Calculated properties

With optB88-vdW//rev-vdW-DF2, we obtain for the reaction Rh(EtCp)(chd)* → Rh(cyclo[CH2CHCHCHCHCH])(EtCp)* + H* on Rh(111) precovered with 10.2 H per nm² (1.57 nm² cell, chd: 1,3-cyclohexadiene) (remark: the same calculation in rev-vdW-DF2 missed its lab check on clean surfaces' barriers) a reaction barrier measured from the adsorbed reactant of 0.76 eV and a change in apparent activation energy relative to the clean surface, both measured from the gas phase of 0.14 eV.

Calculations on the dissociation of adsorbed CH₃CH₂I into adsorbed C₂H₅ and I on CH₂CHCHCH₂-precovered Ru(0001) (2.0 CH₂CHCHCH₂ per nm²) (A = 1.02 nm²) with rev-vdW-DF2 (remark: this method missed its lab check on clean surfaces' barriers; the barrier may be too low, as DFT didn't follow the whole path) yield a reaction barrier measured from the adsorbed reactant of 0.21 eV and a reverse barrier referenced to the products adsorbed separately of 1.87 eV.

With optB88-vdW//rev-vdW-DF2, we obtain for the reaction AlCl₃* → AlCl₂* + Cl* on Al/Ni-terminated NiAl(110) with 2.4 dmap (1-dimethylamino-2-propoxide) per nm² preadsorbed (1.64 nm² cell, dmap: 1-dimethylamino-2-propoxide) (remark: the same calculation in rev-vdW-DF2 missed its lab check on clean surfaces' barriers; the layer has a lower arrangement that the search missed; the saddle has no imaginary mode on a rigid slab; the layer rearranges into a higher form than its reference, and a lower one may exist) a reaction barrier measured from the adsorbed reactant of 0.08 eV.

With RPBE//rev-vdW-DF2, we obtain for the reaction Co(Me-amd)2* → Co(Me-amd)* + Me-amd* on Co(0001) (Me-amd: N,N'-dimethylacetamidinate) (remark: the reactant is unbound in this method, so this means little) a reaction barrier measured from the adsorbed reactant of 0.70 eV.

With r2SCAN+rVV10//rev-vdW-DF2, we obtain for Si₃H₈* → SiH₃SiH₂* + SiH₃* on CH₂CHCH₂-precovered (3.4 nm⁻²) Co/Si-terminated CoSi(100) (A = 1.17 nm²) (remark: the same calculation in rev-vdW-DF2 missed its lab check on clean surfaces' barriers; the layer rearranges into a higher form than its reference, and a lower one may exist; it may split as it lands; the barrier may be far too high, as the path may not begin at the reactant's lowest pose; a lower path, on which other bonds change too, may exist; the slab's lower magnetic state isn't used) a reaction barrier measured from the adsorbed reactant of 2.51 eV.

With r2SCAN+rVV10//rev-vdW-DF2, we obtain for the elementary step SiHCl₃* → SiHCl₂* + Cl* on the Si-terminated (101̄2) surface of TaSi₂ at a preadsorbed Si coverage of 11.8 nm⁻² (A = 1.53 nm²) (remark: the same calculation in rev-vdW-DF2 missed its lab check on clean surfaces' barriers) a reaction barrier measured from the adsorbed reactant of 0.68 eV, a reverse barrier referenced to the products adsorbed separately of 1.85 eV and a TS energy vs. gas-phase reactant of 0.19 eV.

Calculations on the reaction HfH(cyclo[CCHCHCHCH])Cp(NH)Cl* → Hf(cyclo[CCHCHCHCH])Cp(NH)Cl* + H* on Hf/N-terminated HfN(100) with r2SCAN+rVV10//rev-vdW-DF2 (remark: the same calculation in rev-vdW-DF2 missed its lab check; the saddle has no imaginary mode on a rigid slab) yield a reaction barrier measured from the adsorbed reactant of 1.01 eV.

With optB88-vdW//rev-vdW-DF2, we obtain for SiH(CH₃)₂* → SiHCH₃* + CH₃* on Pt(111) (remark: the same calculation in rev-vdW-DF2 missed its lab check; an earlier saddle may be higher; a reactant or product has no intact minimum; further bonds break past the saddle) a reaction barrier measured from the adsorbed reactant of 0.17 eV.

Calculations on Ti(CH₃)Cl₂(ads) → Ti(CH₃)Cl(ads) + Cl(ads) on TiN(100) with mixed N/Ti termination with r2SCAN+rVV10//rev-vdW-DF2 (remark: the same calculation in rev-vdW-DF2 missed its lab check) yield a reaction barrier measured from the adsorbed reactant of 0.92 eV.

With RPBE//rev-vdW-DF2, we obtain for the surface reaction WOF₄* → WF₄* + O* on silicon-terminated tetragonal WSi₂(112) precovered with 4.8 CH₃/nm² (A = 1.24 nm²) (remark: the surface itself rearranges; the layer rearranges into a higher form than its reference, and a lower one may exist; a lower path may have been missed; DFT didn't follow the whole path) a reaction barrier measured from the adsorbed reactant of 2.58 eV and a TS energy vs. gas-phase reactant of 2.63 eV.

With optB88-vdW//rev-vdW-DF2, we obtain for the reaction Cu(hfac)(cod)* → Cu(hfac)* + cod* on Al-terminated θ-CuAl2(001) precovered with 15.9 Al per nm² (1.83 nm² cell, cod: 1,5-cyclooctadiene, hfac: hexafluoroacetylacetonate) (remark: the same calculation in rev-vdW-DF2 missed its lab check on clean surfaces' barriers; the surface itself rearranges; the saddle has no imaginary mode on a rigid slab) a reaction barrier measured from the adsorbed reactant of 0.57 eV.

Calculations on the reaction Al(EtCp)(CH3)2* → Al(CH3)2* + (EtCp)* on Al/Ru-terminated RuAl(110) with r2SCAN+rVV10//rev-vdW-DF2 (remark: the same calculation in rev-vdW-DF2 missed its lab check; an adsorbate's ring lies on the surface, and has nearly left its metal; the slab's lower magnetic state isn't used; further bonds break past the saddle) yield a reaction barrier measured from the adsorbed reactant of 0.19 eV.